Computed values

With r²SCAN+D3(BJ), we obtain for a 2D form of monoclinic TaWMo₃S₁₀ (#8) (2-layer) a work function of 5.94 eV.

Calculations on a 2D form of Bi₂S₂Se with r²SCAN+D4 yield an ionization potential of 6.62 eV.

Calculations on the (11-20) surface of AgCu4Al3 (P3m1) (6.8 Å film) with r2SCAN yield a surface energy of 1.16 J/m².

With LDA, we obtain for a (10-10) film of BaGa5 (about 8 Å thick, with Au for the outermost Ga) (remark: doubtful) a density of states within about 0.2 eV of the Fermi level of 0.437 states/eV per atom.